{"formula": "CaMg4Cu", "sg": "Pmma", "xc": "r²SCAN", "Im ε_inter at ħω = 3 eV": 3.9, "Im ε_inter at ħω = 5 eV": 2.2}
{"formula": "FeNi8B2", "sg": "C2/m", "xc": "r²SCAN", "average volume per atom [Å^3/atom]": 9.9}
{"formula": "A-site-ordered perovskite YMn₃Al₄O₁₂", "xc": "r2SCAN+U", "average net Bader charge per Y atom [e]": 2.25, "average net Bader charge per Mn atom [e]": 1.82, "average net Bader charge per Al atom [e]": 2.59, "average net Bader charge per O atom [e]": -1.51}
{"formula": "FePd₅Zn₄", "sg": "P4/mmm, #123", "xc": "r²SCAN", "Im ε_inter at ħω = 3 eV": 11, "Im ε_inter at ħω = 5 eV": 6.8}
{"formula": "Cs₂CuAsO₄", "sg": "P2₁/m, #11", "xc": "r²SCAN", "⟨V_Bader⟩(Cs) [Å3]": 35.7, "⟨V_Bader⟩(Cu) [Å3]": 20.1, "⟨V_Bader⟩(As) [Å3]": 7.9, "⟨V_Bader⟩(O) [Å3]": 17.5}
{"formula": "NbNi7As2", "sg": "I4/mmm", "xc": "r²SCAN", "reflectance (λ = 450 nm) [%]": 56, "reflectance (λ = 550 nm) [%]": 60, "reflectance (λ = 633 nm) [%]": 63, "reflectance (λ = 650 nm) [%]": 64}
{"formula": "Nb5Al2Sb", "sg": "I4/mcm", "xc": "r²SCAN", "lightness in the CIE L*a*b* color space": 77, "CIELAB a*": 1, "CIELAB b* (+ yellow, − blue)": 0.00, "CIELAB chroma C*": 1}
{"formula": "In₂(C₂O₄)₃·6H₂O", "sg": "P2₁/c, #14", "xc": "r2SCAN+rVV10 shifted to the HSE06 gap", "static refractive index n(0)": 1.61, "electronic dielectric constant": 2.60, "real refractive index (589 nm)": 1.63, "Δn (long-wavelength limit)": 0.191, "birefringence Δn at 589 nm": 0.202, "Abbe number": 53}
{"formula": "AuAs", "sg": "P42/mmc", "xc": "r²SCAN", "Im ε_inter at ħω = 0.5 eV": 0.00, "Im ε_inter at ħω = 0.75 eV": 0.04, "Im ε_inter at ħω = 1 eV": 2.0, "Im ε_inter at ħω = 1.25 eV": 19, "Im ε_inter at ħω = 1.5 eV": 22, "Im ε_inter at ħω = 2 eV": 17}
{"formula": "Y₂MgAl₂", "sg": "P4/mbm, #127", "xc": "r²SCAN", "ε1 at 633 nm": -3.7, "imaginary part of the relative permittivity at 633 nm": 16}
{"formula": "MgScGaO₄", "sg": "Imma, #74", "xc": "r²SCAN", "3d orbital population per Sc atom (occupied states)": 1.2, "centroid of the occupied Sc 3d PDOS (E_VBM = 0) [eV]": -2.51, "4s orbital population per Ga atom (occupied states)": 0.5, "centroid of the occupied Ga 4s PDOS (E_VBM = 0) [eV]": -5.28, "4p orbital population per Ga atom (occupied states)": 0.8, "centroid of the occupied Ga 4p PDOS (E_VBM = 0) [eV]": -3.17}
{"formula": "Na₂NdDyS₄", "sg": "P2/m, #10", "xc": "r2SCAN shifted to the HSE06 gap", "remark": "4f levels left out", "photon energy at which the direct absorption coefficient reaches 1 μm⁻¹ [eV]": 3.72, "theoretical absorption edge offset above Eg [eV]": 0.63, "photon energy at which the direct absorption coefficient reaches 10 μm⁻¹ [eV]": 3.85, "direct-transition absorption coefficient α(589 nm) [per μm]": 0.00, "ideal solar conversion efficiency of a 0.5 micron thick PV cell without phonon-assisted absorption [%]": 0.8}
{"formula": "Ba₂Ge", "sg": "Fm3̄m, #225", "xc": "r²SCAN", "first-neighbor distance r(Ba–Ge) [Å]": 3.47}
{"formula": "LaAuO", "sg": "R-3m", "xc": "r²SCAN", "elastic shear modulus [GPa]": 31.9, "modulus of elasticity [GPa]": 85.1, "lateral contraction ratio ν": 0.33, "ρ_calc [g/cm^3]": 9.16, "K [GPa]": 85.0, "Ranganathan–Ostoja-Starzewski anisotropy index": 1.3}
{"formula": "La₃Cu₂Al₃", "sg": "Cmcm, #63", "xc": "r²SCAN", "elastic stiffness C11 [GPa]": 100, "elastic stiffness C12 [GPa]": 28.8, "elastic stiffness C13 [GPa]": 23.5, "elastic stiffness C22 [GPa]": 95.6, "elastic stiffness C23 [GPa]": 28.0, "elastic stiffness C33 [GPa]": 80.1}
{"formula": "Li₇SbO₆", "sg": "R3, #146", "xc": "r2SCAN shifted to the HSE06 gap", "RI at 589 nm (polarization ⊥ c)": 1.71, "refractive index nc at 589 nm": 1.73}
{"formula": "Rb₈Fe₂O₇", "sg": "P2₁/c, #14", "xc": "r2SCAN+U", "effective mass of holes in the a direction [m_0]": 39}
{"formula": "CaZnGa₂", "sg": "Cmcm, #63", "xc": "r²SCAN", "Im ε_inter at ħω = 0.5 eV": 45, "Im ε_inter at ħω = 0.75 eV": 30, "Im ε_inter at ħω = 1 eV": 33, "Im ε_inter at ħω = 1.25 eV": 30, "Im ε_inter at ħω = 1.5 eV": 34, "Im ε_inter at ħω = 2 eV": 27}
{"formula": "Ti2CuAl", "sg": "P4/mmm", "xc": "r²SCAN", "total magnetic moment per atom [Bohr magnetons per atom]": 0.00}
{"formula": "LaMgCrSnO₆", "sg": "Pc, #7", "xc": "r2SCAN+U", "average spin moment per Cr atom including induced moments [Bohr magnetons]": 3}
{"formula": "Sr₂Cu₃", "sg": "Cmcm, #63", "xc": "r²SCAN", "unscreened plasma frequency [eV]": 4.16, "square root of the mean-square Fermi velocity [×10⁵ m/s]": 6.01, "ρ0 × λ [×10⁻¹⁶ Ω m²]": 18.6, "ωp,min [eV]": 3.57, "ωp,max [eV]": 4.76, "ρ0λ along the best axis [×10⁻¹⁶ Ω m²]": 14.7}
{"formula": "YCuOS", "sg": "Pmmn, #59", "xc": "HSE06", "theoretical Eg (direct) [eV]": 2.52, "theoretical band gap in the presence of spin-orbit coupling [eV]": 2.51}
{"formula": "Ba₃PtIn₂", "sg": "C2/c, #15", "xc": "r²SCAN", "average net Bader charge per Ba atom [e]": 1.13, "average net Bader charge per Pt atom [e]": -1.62, "average net Bader charge per In atom [e]": -0.89}
{"formula": "Sc2AgC", "sg": "R-3m", "xc": "r²SCAN", "average net Bader charge per Sc atom [e]": 1.63, "average net Bader charge per Ag atom [e]": -1.03, "average net Bader charge per C atom [e]": -2.23}
{"formula": "CaLaFeTaO₆", "sg": "Pc, #7", "xc": "r2SCAN+U", "5d orbital population per Ta atom (occupied states)": 2.4, "centroid of the occupied Ta 5d PDOS (E_VBM = 0) [eV]": -5.29, "2p orbital population per O atom (occupied states)": 5.0, "centroid of the occupied O 2p PDOS (E_VBM = 0) [eV]": -3.85}
{"formula": "Ca₃Au₂Si₃", "sg": "Cmcm, #63", "xc": "r²SCAN", "absorption cross section per particle volume (C_abs/V) for a small sphere immersed in water, 400 to 700 nm [μm²/μm³]": 18, "absorption cross section per particle volume (C_abs/V) for a small sphere immersed in water, 700 to 1350 nm [μm²/μm³]": 7.5}
{"formula": "NaPO3", "sg": "Pnma", "xc": "r2SCAN + SOC", "Eg (r2SCAN+SOC) [eV]": 6.01}
{"formula": "Zr10GeSb6", "sg": "P-31m", "xc": "r²SCAN", "formation enthalpy [eV per atom]": -0.88}
{"formula": "LiCr₅Te₈", "sg": "F4̄3m, #216", "xc": "r2SCAN+rVV10", "volume magnetization μ0M [T]": 0.47, "spin polarisation at the Fermi level [%]": 93}
{"formula": "Tl₃NiMn₂Cl₉", "sg": "P3̄m1, #164", "xc": "r2SCAN+U", "formation enthalpy [eV per atom]": -1.34}
{"formula": "Ag₄Ga₂Al₃", "sg": "P3m1, #156", "xc": "r²SCAN", "unscreened plasma frequency [eV]": 7.28, "square root of the mean-square Fermi velocity [×10⁵ m/s]": 10.7, "ρ0 × λ [×10⁻¹⁶ Ω m²]": 10.6, "ωp,min [eV]": 6.47, "ωp,max [eV]": 7.65, "ρ0λ along the best axis [×10⁻¹⁶ Ω m²]": 9.69}
{"formula": "Hf₂NbRu₅B₂", "sg": "P4/mbm, #127", "xc": "r²SCAN", "(ρλ)_max (worst transport axis) [×10⁻¹⁶ Ω m²]": 31.3}